{"formula": "alpha-ThCl4", "xc": "r²SCAN", "volumetric mass density [g cm⁻³]": 4.54, "decomposition energy ΔE_d (compound minus competing phases) [meV atom⁻¹]": -431, "E_coh [eV atom⁻¹]": 4.75, "measured": "density = 4.64 g/cm³ (tetragonal); ThCl4 (I41/amd): cohesive energy = 4.75 eV per atom (heats of formation)"}
{"formula": "CsPd3TlPb4", "sg": "P3m1, no. 156", "xc": "r²SCAN", "volumetric mass density [g cm⁻³]": 9.06, "decomposition energy ΔE_d (compound minus competing phases) [meV atom⁻¹]": 52, "E_coh [eV atom⁻¹]": 3.17, "total DOS at the Fermi energy [per eV per atom]": 0.52}
{"formula": "KMn3O4", "sg": "I-4, no. 82", "xc": "r2SCAN+U", "volumetric mass density [g cm⁻³]": 4.09, "decomposition energy ΔE_d (compound minus competing phases) [meV atom⁻¹]": 141}
{"formula": "Sc2Co2Pb", "sg": "P4/mbm, no. 127", "case": "spin-paired calculation", "xc": "r²SCAN", "volumetric mass density [g cm⁻³]": 8.00, "E_coh [eV atom⁻¹]": 4.19, "total DOS at the Fermi energy [per eV per atom]": 0.86}